First-principles data

Within r2SCAN+rVV10, GaN (10-10) surface, bare before adsorption, with 8.1 × 10¹⁴ Cl atoms/cm² adsorbed (0.99 nm² cell) (remark: a rebuilt layer, which a real surface needn't reach) is found to have a ⟨q_Bader⟩ before modification, lifted surface Ga bonded to 2 added Cl of 1.55 e, a mean net Bader charge after modification, lifted surface Ga atoms bonded to 2 added Cl atoms of 1.68 e, an initial mean length of the Ga–N back bonds that survive modification, for surface Ga that ends up lifted and bonded to 2 added Cl of 1.895 Å and an average length of the remaining back bonds to N on the modified surface, for lifted surface Ga binding 2 added Cl of 2.085 Å. Within r2SCAN meta-GGA, Mg on Hf's site next to Ta on Hf's site in monoclinic HfO2 [P21/c] (charge -1, atom: Mg with 7 O at 2.04 to 2.47 Å, part of the defect) is found to have a net Bader charge on Mg in the ground state of 1.71 e. An O atom (bonded to 3 In and 1 Zn; 3.40 Å from the defect) at an O vacancy (charge +2; the missing O was bonded to 3 In; nearest metals In at 2.3 Å, In at 2.4 Å, In at 2.5 Å, Zn at 3.2 Å and In at 3.4 Å) in amorphous In-Ga-Zn oxide (In:Ga:Zn = 2:1:2) was studied in r2SCAN meta-GGA (remark: such values missed their lab check; a learned potential made the glass; includes a lasting rearrangement of the glass), where its ¹⁷O C_Q equals -3.13 MHz and its η_Q equals 0.15. A Ga atom (bonded to 4 O at 1.81 to 1.87 Å; 3.4 Å from the defect's centre; 0.2 Å into the amorphous In3GaZn2O8 from the interface) at an O vacancy with added NH (charge +3; spin moment 1 μB; 1.0 Å into the amorphous In3GaZn2O8 from the interface) in a stack of a-Al2O3/a-In3GaZn2O8 stack was studied in PBEsol ΔSCF on HSE06 geometries (remark: atoms' shifts narrowly missed their lab check; one small model of the interface; the mean of any spin-split line; includes a wider rearrangement of the stack; atoms move off their sites), where its Ga 2p XPS peak shift toward higher binding energy from the average position inside the amorphous In3GaZn2O8 before the defect is introduced equals 0.56 eV. Within r2SCAN meta-GGA, Ar migration by the interstitial mechanism in Ni2Si [Pnma] (at rest Ar takes a site of Si and pushes that atom out) (remark: not checked against measurements; the whole cell distorts with the interstitial, so it may depend much on the cell's size; the small cell strains the interstitial, raising its energy; the small cell strains the saddle, raising its energy; one hop wasn't confirmed by a DFT saddle, so a barrier may be higher; a lower path may have been missed; reaching this path from the most stable site may cost more) is found to have an activation barrier for 3D migration neglecting zero-point vibrational energy of 1.08 eV and a migration energy for three-dimensional diffusion including zero-point energy of 1.06 eV. Within binary-encounter-Bethe (BEB) theory on G0W0 levels//ωB97X-D3(BJ), gaseous SiF(OMe)2 (name: fluorodimethoxosilicon) (remark: not checked against measurements) is found to have an incident electron energy at maximum ionization cross section of 86 eV. Within RPBE on rescaled r2SCAN geometries, the V_N–S complex in Ta2N [P-31m] (the lowest of the inequivalent N sites, S next to 6 Ta) (remark: not checked against measurements; the lowest interstitial has a host atom off its site, which may take a high barrier to reach; in the undisturbed crystal it would dissolve less, bind to vacancies more strongly and perhaps move faster) is found to have an E_b of interstitial S to the vacancy (no ZPE, E_b > 0 for attraction) of 2.48 eV and a zero-point-corrected vacancy binding energy E_bind of interstitial S (ZPE from r2SCAN, positive when binding is favorable) of 2.48 eV. Within r2SCAN meta-GGA, interstitial Ti in MoP [P-6m2] is found to have a Bader charge on Ti of 1.13 e, a magnetic moment on the Ti atom of 0 μB, an Ω_rel of 17.1 Å³, a closest Ti-P contact of 2.32 Å and a closest Ti-Mo contact of 2.44 Å. Bi at the coincidence interface of Mo(110) with Al-terminated α-Al2O3(0001) (substituting for Mo 1.5 Å from the interface plane, one solute atom per 0.77 nm², matched at 11:4 surface cells, rotated by 7.1°, Al2O3 strained by 2.4% and -3.9%) was studied in r2SCAN meta-GGA (remark: not checked against measurements; an idealized interface, with no sites tried inside the Al2O3; the cell's two interfaces act on each other across the thin layer), where its E_seg relative to a substitutional site in bulk Mo (negative if bound) equals -1.61 eV. An O atom (bonded to 2 Ga and 1 Zn at 1.83 to 1.96 Å) in amorphous In-Ga-Zn oxide (In:Ga:Zn = 1:3:2) (defect-free, quenched sample 8) was studied in HSE06 on r2SCAN geometries (remark: such values missed their lab check; a learned potential made the glass), where its ¹⁷O C_Q equals 6.15 MHz. the reaction RuCp2* → Ru(cyclo[CCHCHCHCH])(Cp)* + H* on Al/Ru-terminated RuAl(110) was studied in harmonic transition-state theory on r2SCAN+rVV10//rev-vdW-DF2 (remark: the same calculation in rev-vdW-DF2 missed its lab check on barriers; an adsorbate's ring lies on the surface, and has nearly left its metal; the slab's lower magnetic state isn't used), where its log10 of the backward rate constant in site⁻¹ s⁻¹ at 300 °C and unit coverages equals -7.5. Within BEEF-vdW on rescaled rev-vdW-DF2 geometries, substitutional Hf at a site 4.6 Å below the Mo(100) surface (remark: the same calculation in rev-vdW-DF2 missed its lab check on pure metals) is found to have a formation energy of substitutional Hf on the Mo site (referenced to the elemental solids) of -0.06 eV. Within optB88-vdW//rev-vdW-DF2, the reaction NiCp(NO)* → Ni(NO)* + (Cp)* on Al-terminated NiAl(100) (remark: the same calculation in rev-vdW-DF2 missed its lab check; it probably has a faster way to split; no saddle, and the path may rise further) is found to have a maximum energy along the proposed reaction path, relative to the gas-phase reactant of -3.83 eV. Within r2SCAN meta-GGA, Rh diffusion by exchange with a vacancy in Ni2Al3 [P-3m1] (on Ni's site, paired with a vacancy of Ni) is found to have a Bader charge on Rh in the most stable configuration of -3.75 e, a Rh magnetic moment in the lowest-energy configuration of 0 μB, a defect relaxation volume in the ground state of 3.4 Å³, a nearest rhodium-aluminum separation in the lowest-energy state of 2.44 Å and a nearest rhodium-nickel separation in the lowest-energy state of 2.77 Å. gold cluster (n = 4) on a monolayer MoTe2 support (lowest flat-lying form) was studied in r2SCAN+rVV10 (remark: the flat form isn't level), where its shortest Au-Au distance in the cluster equals 2.57 Å, its distance to the nearest surface Te atom equals 2.57 Å, its Σq_Bader over the cluster atoms equals -0.54 e, its Σm_Hirshfeld over the cluster atoms (spin only) equals 0.0 μB and its cluster–support adhesion energy, E_adh (gas-phase cluster fixed in the adsorbed geometry as reference, positive for binding) equals 3.06 eV. An ordered monolayer of the amine C6H7N (R-NH2 → RNH2*, R = phenyl) on clean (1-102) facet of α-phase Al2O3 (4.11 molecules per nm², 2 per cell) was studied in r2SCAN+rVV10 on rev-vdW-DF2 geometries (remark: this kind of calculation missed its lab check; such changes were mostly too negative), where its ΔWF upon coating (vacuum-level offset, band bending not included) equals -1.77 eV.